DFT results

[r2SCAN] ordered Hf₁.₅Ti₁.₅CN₂ (Cm, #8), Sn replacing Ti (next to 1 C and 5 N), site fraction 1/9: N(E) within ~0.4 eV of EF = 0.289 states/eV per atom
[r2SCAN] lanthanum (La) (I4/mmm, #139): N(E) within ~0.4 eV of EF = 1.610 states/eV per atom
[r2SCAN] WNbS₂Se₂ (P-6m2, #187), Sb replacing S, site fraction 1/8: N(E) within ~0.4 eV of EF = 0.375 states/eV per atom
[PBE] VCa₃CAs₂ (P-6m2, #187), neutral As-site vacancy, 28 atoms/cell: N(E) within ~0.4 eV of EF = 0.604 states/eV per atom, spin polarization near EF = 27.35 %, total spin moment per cell = 8.382 μB, largest atomic spin magnetic moment = 1.659 μB
[PBEsol] GeSn3 (P2/m), Ga substituting for Sn (next to 1 Ge and 3 Sn), 4.17% Ga: N(E) within ~0.4 eV of EF = 0.150 states/eV per atom
[PBE] MoWTa (P3m1, #156), neutral Mo-site vacancy, 27 atoms/cell: N(E) within ~0.4 eV of EF = 0.645 states/eV per atom
[PW91] VSe (P63/mmc), (11-20) surface, 3.6 Å film (remark: not the ground state): N(E) within ~0.4 eV of EF = 1.134 states/eV per atom, spin polarization near EF = 41.80 %, largest atomic spin magnetic moment = 1.827 μB
[PBE] Ni₃Pd₃GeSi₂ (P3, #143), As replacing Si (next to 3 Ni and 6 Pd), site fraction 1/6: N(E) within ~0.4 eV of EF = 0.263 states/eV per atom
[PBEsol] La₂Sb (I4/mmm, #139), (001) biaxial strain, ε∥ = +1.6%: N(E) within ~0.4 eV of EF = 1.196 states/eV per atom
[PBEsol] Y₃Cs₃N₂ (P-62m, #189), O replacing N, site fraction 1/6: N(E) within ~0.4 eV of EF = 1.061 states/eV per atom
[PBE] La2Pd5Au5 (P-3m1), Zr substituting for La, 1 in 6: N(E) within ~0.4 eV of EF = 0.427 states/eV per atom
[vdW-DF-C09] PbSnGe₂Si₂ (P1, #1): N(E) within ~0.4 eV of EF = 0.217 states/eV per atom, excess enthalpy over a mechanical mixture of Ima2 SnGeSi and Ima2 PbGeSi = 15.62 meV per atom